According to PET-OMat-S (machine-learned potential), β1-trinickel silicide (+1% biaxial strain in the (001) plane) has an energy relative to the unstrained cell of 2.131 meV/atom and a mean in-plane stress, positive in tension of 3.125 GPa. According to GGA-PBE, Co1 Fe2 Rh1 (Cmcm, #63) (+3% biaxial strain in the (001) plane) (remark: doubtful) has an energy relative to the unstrained cell of 20.97 meV/atom. At the GGA-PBEsol level, Ge1 Sn1 Te2 (R3m, #160) (+1% biaxial strain in the (0001) plane) shows an energy relative to the unstrained cell of 1.341 meV/atom and a mean in-plane stress, positive in tension of 0.784 GPa. At the SevenNet-l3i5 (machine-learned potential) level, Mg1 O3 Zn2 (I-4m2, #119) (-2.4% biaxial strain in the (001) plane) shows an energy relative to the unstrained cell of 4.683 meV/atom and a mean in-plane stress, positive in tension of -2.603 GPa. According to rigid-ion Morse (force field), zinc metasilicate ilmenite (+0.75% uniaxial strain along [1-100]) has an energy relative to the unstrained cell of 0.331 meV/atom and a uniaxial stress, positive in tension of 1.543 GPa. According to GGA-PBE, As2 Ga1 In3 P2 (Cm, #8) (-2% biaxial strain in the (001) plane) has an energy relative to the unstrained cell of 6.655 meV/atom and a mean in-plane stress, positive in tension of -2.050 GPa. According to MACE-MPA-0 (machine-learned potential), Co1 Fe2 Ni2 (R-3m, #166) (+1.5% biaxial strain in the (0001) plane, other dimensions held) has an energy relative to the unstrained cell of 6.476 meV/atom and a mean in-plane stress, positive in tension of 5.802 GPa. At the r²SCAN level, Al1 B1 Ba1 F2 O3 (P-62c, #190) (-1.5% uniaxial strain along [0001]) shows an energy relative to the unstrained cell of 0.992 meV/atom and a uniaxial stress, positive in tension of -1.346 GPa. At the GGA-PBE level, Ag2 Pb1 S4 Zn1 (I-42m, #121) (+2.4% biaxial strain in the (100) plane) shows an energy relative to the unstrained cell of 3.653 meV/atom and a mean in-plane stress, positive in tension of 1.031 GPa. According to PET-OMAD-S (machine-learned potential), Mo2 N3 W1 (P-3m1, #164) (+3% biaxial strain in the (0001) plane, other dimensions held) has an energy relative to the unstrained cell of 40.06 meV/atom and a mean in-plane stress, positive in tension of 20.29 GPa. At the GGA-PBEsol level, a sheet of Ga4Te2SeS (-1% uniaxial strain along a shortest lattice vector) shows an energy relative to the unstrained cell of 0.787 meV/atom and a uniaxial stress, positive in tension of -0.687 N/m. According to PET-OMAD-S+D3(BJ) (machine-learned potential), As1 Ba2 Br2 Cs1 (P-6m2, #187) (-0.75% biaxial strain in the (0001) plane) has an energy relative to the unstrained cell of 0.653 meV/atom and a mean in-plane stress, positive in tension of -0.366 GPa.